DFT results

* amorphous Ga-Zn oxide (Ga:Zn = 2:1), Ga atom (bonded to 4 O at 1.82 to 1.93 Å), defect-free, quenched sample 6: HSE06 on r2SCAN geometries (remark: such values missed their lab check; a learned potential made the glass) quadrupole coupling C_Q of ⁷¹Ga -21.8 MHz
* amorphous 3:1:1 indium-gallium-zinc oxide, Ga atom (bonded to 4 O at 1.86 to 1.99 Å), melt-quench model no. 8, without defects: HSE06 on r2SCAN geometries (remark: such values missed their lab check; a learned potential made the glass) quadrupole coupling C_Q of ⁷¹Ga 14.3 MHz
* amorphous 1:2:1 indium-gallium-zinc oxide, Ga atom (neighbours O at 1.83, 1.84 and 1.85 Å; H at 1.65 Å; nearest metal Zn at 3.05 Å; 1.65 Å from the defect) at an O vacancy holding one H (charge -1; as H on metal; the missing O was bonded to 1 In and 2 Ga; nearest metals Ga at 1.9 Å, Ga at 1.9 Å, Zn at 3.0 Å, Ga at 3.1 Å and Ga at 3.2 Å): HSE06 on r2SCAN geometries (remark: such values missed their lab check; a learned potential made the glass; it may ionize in a larger cell; metals trap two of the electrons, and in HSE06 such forms are almost never as stable as charge +1; includes a lasting rearrangement of the glass) quadrupole coupling C_Q of ⁷¹Ga 11.2 MHz, field-gradient asymmetry η 0.52
* amorphous In-Ga-Zn oxide (In:Ga:Zn = 10:1:1), Ga atom (with a share of the trapped electrons; neighbours O at 1.86, 1.88 and 1.96 Å; nearest metal In at 2.78 Å; 1.81 Å from the defect) at an O vacancy (charge 0; the missing O was bonded to 2 In and 1 Ga; nearest metals In at 1.7 Å, Ga at 1.8 Å, In at 2.6 Å, Zn at 3.7 Å and Ga at 3.8 Å): LAK on r2SCAN geometries (remark: such values missed their lab check; a learned potential made the glass) quadrupole coupling C_Q of ⁷¹Ga 17.0 MHz, field-gradient asymmetry η 0.47
* Ga2O3 with an amorphous structure, Ga atom (bonded to 6 O at 1.93 to 2.08 Å), melt-quench model no. 8, without defects: DFT-r2SCAN (remark: such values missed their lab check; a learned potential made the glass) quadrupole coupling C_Q of ⁷¹Ga -7.7 MHz, field-gradient asymmetry η 0.87
* amorphous 1:4:1 indium-gallium-zinc oxide, Ga atom (bonded to 5 O; 3.49 Å from the defect) at an O vacancy holding two H (charge +2; as one H on metal and a hydroxyl; the missing O was bonded to 3 Ga and 1 Zn; nearest metals Ga at 1.8 Å, Ga at 2.0 Å, Ga at 2.4 Å, Zn at 2.7 Å and Ga at 3.5 Å): LAK on r2SCAN geometries (remark: such values missed their lab check; a learned potential made the glass) quadrupole coupling C_Q of ⁷¹Ga 16.0 MHz
* amorphous In-Ga oxide (In:Ga = 1:5), Ga atom (bonded to 6 O; 3.92 Å from the defect) at an O vacancy (charge 0; the missing O was bonded to 3 Ga; nearest metals Ga at 1.4 Å, Ga at 1.8 Å, Ga at 2.2 Å, Ga at 3.4 Å and Ga at 3.4 Å): LAK on r2SCAN geometries (remark: such values missed their lab check; a learned potential made the glass) quadrupole coupling C_Q of ⁷¹Ga 19.4 MHz
* amorphous 1:3:6 indium-gallium-zinc oxide, Ga atom (bonded to 4 O at 1.80 to 1.88 Å), melt-quench model no. 7, without defects: DFT-r2SCAN (remark: such values missed their lab check; a learned potential made the glass) quadrupole coupling C_Q of ⁷¹Ga -14.5 MHz, field-gradient asymmetry η 0.08
* amorphous 2:3:1 indium-gallium-zinc oxide, Ga atom (bonded to 5 O at 1.85 to 2.05 Å), melt-quench model no. 3, without defects: DFT-r2SCAN (remark: such values missed their lab check; a learned potential made the glass) quadrupole coupling C_Q of ⁷¹Ga 7.1 MHz, field-gradient asymmetry η 0.31
* amorphous InGaO_x (In/Ga = 1/2), Ga atom (bonded to 5 O at 1.88 to 2.03 Å), melt-quench model no. 5, without defects: HSE06 on r2SCAN geometries (remark: such values missed their lab check; a learned potential made the glass) quadrupole coupling C_Q of ⁷¹Ga -14.9 MHz
* amorphous GaZnO_x (Ga/Zn = 1/2), Ga atom (bonded to 4 O; 3.63 Å from the defect) at an O vacancy (charge 0; the missing O was bonded to 1 Ga and 3 Zn; nearest metals Ga at 1.4 Å, Zn at 2.0 Å, Zn at 2.4 Å, Zn at 2.5 Å and Ga at 3.4 Å): DFT-r2SCAN (remark: such values missed their lab check; a learned potential made the glass; includes a lasting rearrangement of the glass) quadrupole coupling C_Q of ⁷¹Ga 14.4 MHz, field-gradient asymmetry η 0.29
* amorphous InGaO_x (In/Ga = 2/1), Ga atom (bonded to 5 O; 3.96 Å from the defect) at an O vacancy holding one H (charge +1; as H on metal; the missing O was bonded to 3 In and 1 Ga; nearest metals In at 2.2 Å, In at 2.2 Å, In at 2.2 Å, Ga at 2.3 Å and Ga at 4.0 Å): HSE06 on r2SCAN geometries (remark: such values missed their lab check; a learned potential made the glass) quadrupole coupling C_Q of ⁷¹Ga -14.4 MHz
* amorphous GaZnO_x (Ga/Zn = 1/1), Ga atom (with a share of the trapped electrons; neighbours O at 1.85, 1.86 and 1.94 Å; nearest metal Ga at 2.31 Å; 1.98 Å from the defect) at an O vacancy holding one H (charge -1; as H on metal; the missing O was bonded to 2 Ga and 1 Zn; nearest metals Ga at 1.4 Å, Ga at 2.0 Å, Zn at 2.0 Å, Ga at 3.3 Å and Ga at 3.5 Å): DFT-r2SCAN (remark: such values missed their lab check; a learned potential made the glass; metals trap two of the electrons; includes a lasting rearrangement of the glass; the sign means little, as η is near 1) quadrupole coupling C_Q of ⁷¹Ga 24.9 MHz, field-gradient asymmetry η 0.91
* amorphous InGaO_x (In/Ga = 1/1), Ga atom (bonded to 4 O; 3.76 Å from the defect) at an O vacancy (charge 0; the missing O was bonded to 3 In and 1 Ga; nearest metals Ga at 1.5 Å, In at 2.0 Å, In at 2.4 Å, In at 2.5 Å and Ga at 3.5 Å): HSE06 on r2SCAN geometries (remark: such values missed their lab check; a learned potential made the glass) quadrupole coupling C_Q of ⁷¹Ga 26.0 MHz
* amorphous 2:1:3 indium-gallium-zinc oxide, Ga atom (bonded to 4 O; 3.93 Å from the defect) at an O vacancy (charge 0; the missing O was bonded to 2 In, 1 Ga and 1 Zn; nearest metals In at 1.7 Å, Zn at 1.9 Å, Ga at 2.1 Å, In at 2.7 Å and Zn at 3.7 Å): LAK on r2SCAN geometries (remark: such values missed their lab check; a learned potential made the glass; the sign means little, as η is near 1) quadrupole coupling C_Q of ⁷¹Ga -13.3 MHz
* amorphous 2:1:2 indium-gallium-zinc oxide, Ga atom (bonded to 4 O; 3.96 Å from the defect) at an O vacancy (charge 0; the missing O was bonded to 2 In and 1 Zn; nearest metals In at 1.7 Å, In at 1.9 Å, Zn at 2.0 Å, Zn at 2.9 Å and Ga at 3.6 Å): DFT-r2SCAN (remark: such values missed their lab check; a learned potential made the glass) quadrupole coupling C_Q of ⁷¹Ga -16.3 MHz, field-gradient asymmetry η 0.33